Computed values

With PBE+D3(BJ), we obtain for YBiTe2 [P3m1, trigonal] a V/N of 32.4 Å³ per atom.
Calculations on Cs2LiSbI6 [Fm-3m] (at 3 GPa) with DFT (PBEsol) yield a V/N of 36.0 Å³ per atom.
Calculations on Hf4Co7Ge6 [Im-3m] with SevenNet-0 (machine-learned potential) yield a V/N of 14.2 Å³ per atom.
With PET-OMat-S (machine-learned potential), we obtain for HfRuSi [P-62m, hexagonal] a V/N of 15.7 Å³ per atom.
Calculations on ScBi2FeO6 [R3, rhombohedral] ((0001)-plane biaxial strain: +2%) with PET-OMat-S (machine-learned potential) (remark: not the ground state) yield a V/N of 13.9 Å³ per atom.
Calculations on Ga2AlPAs2 [I-4m2, tetragonal] ((100)-plane biaxial strain: -1.2%) with r²SCAN+D3(BJ) yield a V/N of 21.4 Å³ per atom.
With DFT (PBE), we obtain for IrPt4Al7 [P2/m, monoclinic] (P = 4 GPa) a V/N of 16.9 Å³ per atom.
With PET-OMat-S (machine-learned potential), we obtain for SbGaNAs [P3m1] a V/N of 20.9 Å³ per atom.